When HfO$_2$ containing a three-coordinate vacancy with Δμ(O) set to −2 eV is calculated with VASP (PBEsol, Makov-Payne) (remark: Fermi level 2 eV below the conduction edge), the formation energy is 2.81 eV.